DFT results

Formula & System & Functional & Remark & Combined infrared band strength of their stretches following the step, for polarisation normal to the surface [km/mol] \\
\hline
(101) surface of α-cristobalite SiO2 with 4.9 Q³ silanols/nm² & those unreacted O-H bonds that were held in place (4 per cell) around the step O-HfBr3* + H → O-HfBr2* + HBr (earlier: HfBr4 binds at O-H and loses Br as HBr), 1.6 nm² per periodic cell & finite-field PBEsol & not checked against measurements; the product may have lower forms; each bond is taken as a local mode & 32 \\
Si(110):H & those unreacted Si-H bonds that were held in place (9 per cell) around the step H* + H* → H2(g) (at two bonded surface atoms (Ge-H and Ge-H)), 1.3 nm² per periodic cell & finite-field PBEsol & not checked against measurements; the product may have lower forms; each bond is taken as a local mode & 65 \\